Calculated properties

Crystal & Space group & Functional & Result \\
\hline
Cu3 F12 Np1 Rb2 & C2, #5 & r2SCAN+rVV10 & V/N 15.5 Å3/atom \\
Cs2 F4 Hg1 & I4/mmm, #139 & DFT-r2SCAN & m_e* (DOS) 0.63 m0; 300 K effective density of conduction-band states N_C 1.3e+19 cm⁻³; splitting between the lowest and second-lowest conduction bands 3.68 eV; m_h* 1.1 m0; m_h* (DOS) 2.7 m0; hole effective density of states (Nv) at room temperature 1.1e+20 cm⁻³ \\